Calculations on the (11-20) face of Ga$_2$Al$_3$P$_2$As$_3$ (R3m) (5.9 Å film) with GGA-PBEsol yield an EA of 5.10 eV.
Calculations on a sheet of LiGaCl$_4$ (lithium tetrachlorogallate) (C2/m) (2 layers) with HSE06@PBE yield an EA of 4.15 eV.
With rev-vdW-DF2, we obtain for a sheet of ScGeBiTe4 (R3m) (1 layer) (remark: doubtful) an EA of 3.86 eV.
Measurements on SnO (P4/nmm) find an electron affinity of 3.8 eV (printed film about 4 nm thick, UPS). Calculations on a sheet of SnO (tin(II) oxide) (Pmn2$_1$) (2 layers) with LDA yield an EA of 3.52 eV.
Calculations on a sheet of 2H-WSSe (P63mc) (3 layers) with LDA (remark: doubtful) yield an EA of 3.59 eV.
Calculations on the (010) face of BaZn$_2$As$_2$ (Pnma) (8.4 Å film) with LDA yield an EA of 3.29 eV.
With HSE, we obtain for the (110) surface of zinc-blende CuCl (F-43m) (7.5 Å film) an EA of 3.39 eV.
With GGA-PBEsol, we obtain for the (11-20) face of LiAlS$_2$ (lithium aluminum disulfide) (P3m1) (5.6 Å film) an EA of 3.49 eV.